Computed values

With HISS, we obtain for CdHgZn$_4$Se$_2$Te$_4$ (#3) a theoretical VBM–CBM gap of 1.03 eV.
Calculations on Ti$_3$Zn (#194) with HSE06 yield a theoretical VBM–CBM gap of 0.00 eV.
Calculations on LaCoH$_6$ (#166) (-1.5% biaxial strain in the (0001) plane) with PBEsol yield a theoretical VBM–CBM gap of 1.55 eV.
Calculations on KRbLi$_2$ZrTe$_4$ (#3) with HSE06 yield a theoretical VBM–CBM gap of 2.30 eV.